TiSnF8, free-standing 2D crystal, ε_biax = -1% in plane by LAK → ionization potential 11.28 eV
Hf2TiSnS8, sheet by r2SCAN → ionization potential 6.59 eV
HfPtS2Se2, free-standing 2D crystal, ε_biax = +0.8% in plane by SCAN (remark: doubtful) → ionization potential 6.05 eV
GeCrTe3, free-standing 2D crystal by PBE → ionization potential 4.96 eV
mercuric iodide, free-standing 2D crystal, lattice fixed to that of CdI2 by r2SCAN → ionization potential 6.39 eV
SnGeO4, free-standing 2D crystal, +0.8% uniaxial strain along the shortest lattice vector by HSE06 → ionization potential 9.69 eV
In4Te2SeS, free-standing 2D crystal, -0.75% uniaxial strain along the shortest lattice vector by PBE (remark: doubtful) → ionization potential 5.26 eV
SnSb2Te4, free-standing 2D crystal, ε_biax = +2.4% in plane by r2SCAN → ionization potential 5.24 eV
chromium sulfide bromide, free-standing 2D crystal, uniaxial strain of -1.2% in the sheet plane, transverse to the shortest primitive vector by MS2 → ionization potential 6.48 eV
BiSb3Se3Te3, sheet, +3% uniaxial strain in its plane, at right angles to a shortest lattice vector by HSE06@PBE (remark: doubtful) → ionization potential 5.68 eV
arsenic trisulfide, free-standing 2D crystal by HSE06 → ionization potential 6.26 eV
GaCl3, sheet by r2SCAN → ionization potential 8.33 eV
PbSnO2, free-standing 2D crystal, ε_biax = +3.2% in plane by LDA → ionization potential 4.73 eV
tellurium monoiodide, free-standing 2D crystal, ε_biax = -1.5% in plane by PBE+D3 → ionization potential 5.02 eV
MgCdCl4, free-standing 2D crystal, lattice fixed to that of MgZnCl4 by PBEsol → ionization potential 7.80 eV
Cr2I2ClBr3, free-standing 2D crystal, ε_biax = +1% in plane by PBE (remark: doubtful) → ionization potential 6.26 eV